| Crystal | Symmetry | System | Functional | Remark | Result |
|---|---|---|---|---|---|
| free-standing (110) slab of nonpolar orthorhombic (Pbcn) Hf₀.₅Zr₀.₅O₂ with 4 cation layers | - | indexed on a 5.0 × 5.7 × 5.2 Å cell, Hf and Zr in alternate planes, with 2 H2O taken up on each face per 39 Å² cell | PBEsol on r²SCAN+rVV10 geometries | not checked against measurements; sensitive to the arrangement of H | magnitude of the difference between its faces' vacuum levels 0.00 eV |
| ZrI₃* → ZrI₂* + I* step on Al-terminated D0₂₃-ZrAl₃(110) | - | - | r²SCAN+rVV10//rev-vdW-DF2 | the same calculation in rev-vdW-DF2 missed its lab check | activation barrier from the adsorbed reactant 0.23 eV |
| bare β-Ga2O3(010) | - | reaction Ga* + Hdmae(g) → Ga(dmae)* + H* (on O) (dmae = 2-dimethylaminoethoxide) at a top Ga atom (originally bonded to 3 O), 1.37 nm² cell | RPBE//r²SCAN+rVV10 | not checked against measurements; the surface is metastable, as it has a lower form | reaction energy of the ligand's uptake -2.27 eV |
| gallium vacancy near the heterointerface of pseudomorphic Al₀.₅Ga₀.₅N grown on GaN(0001) | - | 6.2 Å into the GaN from interface 1, the Ga face, (0001), of GaN against Al0.5Ga0.5N, at a site bonded to 4 N | TASK | one site in one model; the defect moves or rebonds away from this site; the same calculation in HSE06 missed its lab check | effective correlation energy U (charge +3) 0.83 eV |
| monoclinic zirconia | - | Fe incorporated on the Zr sublattice (FeZr), charge -2, spin 2, about C1 symmetry, nucleus: O with 2 Zr at 1.99 to 2.07 Å and 1 Fe at 2.11 Å, 2.11 Å from the atom with the most spin | r²SCAN on HSE06 geometries | - | quadrupole coupling eQVzz/h of ¹⁷O -1.05 MHz; net spin on the atom (in its Voronoi cell) 0.042 electrons |
| wet-etch reaction in which aqueous OH⁻ breaks the Si-Si bond of silicon modeled as a SiH(SiH₃)₂-SiH₃ cluster | - | 3 further explicit waters, etchant at 1 mol/L, associative path | DLPNO-CCSD(T)/CBS//B3LYP-D4 plus ωB97M-V/SMD solvation | this method missed its lab check; the change with temperature is unreliable | log10 of the Eyring rate per bond in s⁻¹ (80 °C, 1 mol/L of etchant) 2.0 |
| SiCl₄* → SiCl₃* + Cl* step on PtSi(011) with Si termination, axes b < a < c, and 10.1 Pt per nm² preadsorbed | - | 1.58 nm² cell | rev-vdW-DF2 | this method missed its lab check on clean surfaces' barriers; it binds differently on the clean surface | energy of the transition state less that on the clean surface, both relative to the gas -0.51 eV |
| O interstitial near the amorphous HfO₂/amorphous InGa₃Zn₂O₈ interface | - | 0.1 Å into the amorphous HfO2 from interface 2, bonded to 1 Hf + 2 O at charge +2, bonded to 2 Hf + 1 In at charge -2, Fermi level at the VBM of amorphous InGa3Zn2O8, against O2 molecules | HISS | one site in one model; not converged with the cell's size; not checked against measurements | formation energy (charge -2) 5.31 eV |
| CH3N(CH)CH2 adsorbed on Al-terminated NiAl(100) | - | - | rev-vdW-DF2 | - | shortest bond from adsorbate C to surface Al 2.00 Å; shortest bond from adsorbate N to surface Al 2.08 Å; longest C-N bond length within the adsorbate 1.52 Å |
| aqueous conversion of [Y(C6H4O2)2(H2O)4]⁻ (square antiprismatic, singlet, ligand bound by 4 phenolic O) to [Y(C6H4O2)2(H2O)3]⁻ (pentagonal bipyramidal, singlet, ligand bound by 4 phenolic O) | - | balanced by liquid water; ligand, in any protonation state: catecholate | ωB97M-V/SMD//B3LYP-D4 with no outer waters | not checked against measurements | standard Gibbs energy change at 25 °C -9.2 kJ/mol |
| 4H-silicon carbide | #186 | C-Ga pair (CSi–GaSi), 4H polytype, charge 0, Cs symmetry | r²SCAN | - | bond length C-C (the shortest at the defect) 1.615 Å; net spin moment 1 μB |
| SnS-structured monolayer PbSnSeTe with Sn and Te uppermost and Pb and Se lowermost | - | in a form with the polar displacement along the diagonal, on its own relaxed lattice | r²SCAN+rVV10 | not checked against measurements | energy relative to the polar form 0.55 meV per 4-atom cell |
| gallium arsenide | - | Ta at an interstitial site (Taᵢ), charge +1, spin 1, about C3v symmetry, nucleus: As with 4 Ga at 2.47 to 2.55 Å and 1 Ta at 2.83 Å, 2.83 Å from the atom with the most spin, mean of 3 alike | HSE06 | the isotropic part lacks core polarization; in a test radical the isotropic part was over 25% off the all-electron value | principal ⁷⁵As hyperfine value (smallest in size) -14.7 MHz; principal ⁷⁵As hyperfine value (middle in size) -20.4 MHz; principal ⁷⁵As hyperfine value (largest in size) 32.0 MHz |
| MgCp2 adsorbed on Si(111), with one Cl on each top Si atom | - | coverage 0.87 per nm², intact | r²SCAN+rVV10 | - | deformation energy of the surface 0.00 eV; deformation energy of the adsorbate 0.00 eV; interaction energy of the deformed adsorbate and surface -0.41 eV; nonlocal dispersion term of the adsorption energy -0.31 eV |
| divanadium nitride | #162 | vacancy-mediated Y diffusion, on V's site, paired with a vacancy of V | r²SCAN | - | Bader charge of Y (at the transition state) 1.43 e; magnetic moment of Y (at the transition state) 0.01 μB; relaxation volume (at the transition state) 10.6 Å³; shortest Y-N distance (at the transition state) 2.15 Å; shortest Y-V distance (at the transition state) 2.78 Å |
| initial complex formed between NbF₅ and CH₃SH in the gas phase before protolytic cleavage to Nb(CH₃S)F₄ and HF | - | singlet | ωB97M-V//ωB97X-D3(BJ) | not checked against measurements | enthalpy at 298 K relative to the separated reactants -68.5 kJ/mol |
| clean Cu(110) single-crystal surface | - | ordered monolayer of the phosphonic acid C6H7O3P (R-PO(OH)2 → RPO3H* + ½ H2, R = phenyl), 3.72 molecules per nm², 1 per cell | r²SCAN+rVV10 on rev-vdW-DF2 geometries | not checked against measurements; a thicker slab binds a little more weakly | reaction energy per molecule (from the uncoated surface and the gas, negative if favourable) -2.70 eV |
| clean rutile TiO₂ (110) surface | - | ordered monolayer of the alcohol C18H38O (R-OH → RO* + H*, R = octadecyl, H* on a surface anion), 5.23 molecules per nm², 2 per cell | BEEF-vdW on rev-vdW-DF2 geometries | not checked against measurements; sensitive to the slab's thickness; not every molecule is bonded to the surface; protons moved, so the layer isn't quite the equation's product | reaction energy per molecule (from the uncoated surface and the gas, negative if favourable) -1.86 eV |
| single Ga interstitial in silicon-rich amorphous SiN:H with 13% H content | - | charge +1, mean over cells | r²SCAN | the glass is a bond-switching model | net spin moment (at the start of migration) 0.0 μB; distance from Ga to its nearest atom (at the start of migration) 1.99 Å; strain energy of the glass (at the start of migration) 2.93 eV |
| a-ZnSnO₃ | - | reaction Sn-O + NH3 → Sn-NH2 + H-O of one molecule with one Sn-O bond, at one 1.96 Å bond picked for a low transition state, with the attacked Sn bonded to 5 O, and the leaving O to 1 Sn and 2 Zn at angles of 110° and 112° to the bond | r²SCAN on r²SCAN+rVV10 geometries | the same calculation in r2SCAN+rVV10 missed its lab check on reaction energies; a learned potential made the glass; other bonds change too; the search is unsure in glasses with a metal; the attacked bond doesn't fully break; includes a lasting rearrangement of the glass | reaction energy (from the free gas and the empty glass, negative if favourable) 0.70 eV |
| tetragonal strontium titanate | - | Al-H pair (Al_Ti–Hᵢ), charge +1, spin 1/2, about C1 symmetry, nucleus: O with 1 H at 1.82 Å, 1 Al at 1.89 Å, 1 Ti at 2.22 Å and 3 Sr at 2.71 to 2.86 Å, 2.37 Å from the atom with the most spin | HSE06 | some of the distortion may be the host's own | principal ¹⁷O hyperfine value (smallest in size) 20.6 MHz; principal ¹⁷O hyperfine value (middle in size) 21.6 MHz; principal ¹⁷O hyperfine value (largest in size) -177 MHz; core-polarization part of the isotropic ¹⁷O hyperfine coupling 57.1 MHz |
| indium nitride | - | K at an interstitial site (Kᵢ), with the pure elements as reservoirs | HSE06 | an unsure finite-size correction; a lower state may be missing; not checked against measurements | formation energy with Fermi level in mid gap 3.12 eV; most stable charge with Fermi level in mid gap 1 e; formation energy with Fermi level at valence band top (charge +1) 2.78 eV |
| the reactant complex of the gas-phase protolysis VCl4 + HN(CH3)2 → V(N(CH3)2)Cl3 + HCl | - | doublet | r²SCAN-D4//ωB97X-D3(BJ) | not checked against measurements | enthalpy at 298 K relative to the separated reactants -81.9 kJ/mol |
| wurtzite GaN | P63mc | Sn on Ga's site next to interstitial N, in its lowest form at each charge | r²SCAN | the pair may not be bound; not checked against measurements | relaxation volume (charge +1, Fermi level at the valence band top) 19.2 Å³; relaxation volume (charge +1, Fermi level at the conduction band bottom) 24.9 Å³; slope of the formation energy with tensile biaxial strain in the (001) plane (charge +1, Fermi level at the valence band top) -448 meV/%; slope of the formation energy with tensile strain under uniaxial stress along [100] (charge +1, Fermi level at the valence band top, minimum over orientations) -220 meV/%; slope of the formation energy with tensile strain under uniaxial stress along [100] (charge +1, Fermi level at the valence band top, maximum over orientations) -79 meV/% |